First-principles data

With LDA, we obtain for a molybdenum dopant on a tantalum site (Mo_{Ta}) in Ta3Al2C (P4132) (substituted fraction x = 1/12) (remark: doubtful: it includes the strain energy of another functional's geometry) a ΔE_sub of 0.5 eV.